DFT results

formula	system	functional	remark	result
dried a-SiO2 with strained, exposed Si atoms and 1.4 free OH groups per nm²	Mg atom (in C5H5Mg; bonded to 5 C, and to O of the surface) of reacted MgCp2 (split into C5H5Mg (on O) and C5H5 (on Si)), θ = 0.69 nm⁻²	PBEsol ΔSCF on r2SCAN+rVV10 geometries	not checked against measurements; one small patch, and a learned potential made the glass; the surface is metastable, as it has a lower form; other products may be lower	core-level Mg 2p3/2 binding-energy shift (relative to Mg bonded to 10 C in gaseous MgCp2) 0.45 eV
InGaZnO4 in the amorphous phase	Ga atom (neighbours O at 1.81, 1.83, 1.89 and 1.89 Å; nearest metal In at 2.98 Å; 2.45 Å from the defect) at an O vacancy (charge +2; the missing O was bonded to 2 In and 1 Zn; nearest metals In at 2.2 Å, Ga at 2.4 Å, Zn at 2.7 Å, Ga at 3.0 Å and In at 3.0 Å)	r²SCAN	not checked against measurements; a learned potential made the glass; without the cell's charged background, about 0.2 eV higher per unit of positive charge; with the core hole its sign may differ	initial-state Ga 1s binding-energy shift (relative to its element's mean in the defect-free film) -0.11 eV; initial-state Ga 1s binding-energy shift (relative to the same atom without the defect) -0.49 eV
isolated Zn adatom on clean m-HfO2(-111)	non-reacted adsorption configuration	GGA-PBEsol	the same calculation in r2SCAN+rVV10 missed its lab check	binding energy against the free atom (positive if bound) 0.37 eV
bare Mo(110) surface	reaction Mo(NtBu)2(NMe2)2 → Mo(NtBu)(NMe2)2* + NtBu* (Mo(NtBu)2(NMe2)2 = bis(tert-butylimido)bis(dimethylamido)molybdenum) at a full inhibitor layer of ethanol (bound by EtOH → C2H5O* + ½ H2; 5.9 per nm²), in-plane cell area 1.54 nm²	rev-vdW-DF2//r2SCAN+rVV10	not checked against measurements; a structure isn't fully relaxed; from a constrained structure, not a true saddle; the inhibitors move aside, over an unknown barrier	transition-state energy (relative to the separated reactants) 4.39 eV; activation barrier (from the adsorbed state) 5.04 eV; shift of the transition-state energy by the inhibitor (inhibited less uninhibited surface, each at its best site) 8.60 eV
reaction RuCp2(g) + 25/3 O3(g) → Ru(s) + 10 CO2(g) + 5 H2O(g)	-	rev-vdW-DF2	this method missed its lab check, putting depositions too far uphill	electronic reaction energy -63.71 eV; reaction free energy with each gas at 1 bar (200 °C) -67.09 eV; reaction free energy with each gas at 1 bar (300 °C) -67.89 eV; reaction free energy with each gas at 1 bar (400 °C) -68.67 eV